Simulation summary

With PBEsol, we obtain for Ca3La2Fe2Nb2As2N6S (I4/mmm, no. 139) a density of 5.61 g/cm3, a ΔE vs. competing phases of 28 meV per atom and a DOS at the Fermi level of 0.10 per eV per atom.

With r2SCAN, we obtain for La3ZrN4 (I-43m, no. 217) a magnetic moment per atom of 0.00 μ_B/atom.

Calculations on SrMg4O5 (I4, no. 79) with r2SCAN+rVV10 yield a magnetic moment per atom of 0.00 μ_B/atom.

With r2SCAN, we obtain for TmFePd6 (P4/mmm, no. 123) (remark: 4f moments left out; the magnetic order is undecided) a maximum on-site magnetic moment of 3.57 μB, a saturation magnetisation μ_0M_s of 0.41 T, a spin polarization ratio at the Fermi energy (absolute value) of 22 % and an energy change from FM to the most stable non-FM ordering of 0.0 meV per magnetic atom.

Calculations on Sr4CoN3 (P2/m, no. 10) with r2SCAN (remark: the magnetic order is undecided) yield a maximum on-site magnetic moment of 2.06 μB, a saturation magnetisation μ_0M_s of 0.00 T, a spin polarization ratio at the Fermi energy (absolute value) of 0.00 % and an energy change from FM to the most stable non-FM ordering of -2 meV per magnetic atom.

Calculations on VSCl (Cc, no. 9) with r2SCAN+rVV10 yield a maximum on-site magnetic moment of 1.72 μB, a saturation magnetisation μ_0M_s of 0.39 T and an energy change from FM to the most stable non-FM ordering of 2 meV per magnetic atom.

Calculations on Ba2MgTeO6 (Fm-3m) with r2SCAN yield a r2SCAN-calculated ε_inf of 3.75.

With r2SCAN, we obtain for BaRh2Ge2As4 (P21, no. 4) a magnetic moment per atom of 0.00 μ_B/atom.

With HSE06+D3, we obtain for Ag3CuTeS (P21/m, no. 11) a cell volume per atom of 19.0 Å^3/atom.

As measured, MnO (cubic, Fm-3m) has a formation enthalpy of -385 kJ/mol (298 K). With HSE06, we obtain for NiAs-type manganese(II) oxide (P63/mmc, no. 194) a heat of formation of -1.79 eV/atom.

With r2SCAN, we obtain for PaIr3B2 (P6/mmm) an energy change from FM to the most stable non-FM ordering of -6 meV per magnetic atom.

Calculations on the (10-11) surface of Lu2CoRu3 (R-3m) with r2SCAN yield a workfunction of 3.01 eV.

Calculations on Si2BAs (P-4, no. 81) with r2SCAN yield a magnetic moment per atom of 0.00 μ_B/atom.

Calculations on KAl23O34 (Amm2, no. 38) with HSE06 yield a theoretical band gap E_g of 3.86 eV.

With r2SCAN, we obtain for Ta2NbO8 (C2, no. 5) a shear modulus of 67 GPa and a Young's modulus E of 179 GPa.

With r2SCAN, we obtain for a (001) slab of CoPd2Au2 (I4/mmm, no. 139) a surface energy σ of 0.97 J m⁻².